We ran GGA-PBEsol on ordered Cd₀.₂₅Hg₀.₇₅S₀.₅Te₀.₅ (R3m, rhombohedral) and found that its bulk elastic modulus is 48 GPa.
When Cu2CdSnSTe3 (Cm) is calculated with MACE-MPA-0 (machine-learned potential), the bulk elastic modulus is 44 GPa.